First-principles data

DD-PBE0 on HSE06 geometries run on zinc monoxide (ZnO), pair made of a lithium atom occupying a zinc lattice site and the oxygen vacancy, charge 0, spin 1/2, about Cs symmetry, nucleus: Zn with 3 O at 1.94 to 1.95 Å, with the most spin, mean of 2 alike (remark: this charge is never the stable one; the isotropic part lacks core polarization) finished: a_iso(⁶⁷Zn) = 120 MHz, axial component (A∥ − A_iso)/2 of the ⁶⁷Zn hyperfine tensor = 6.96 MHz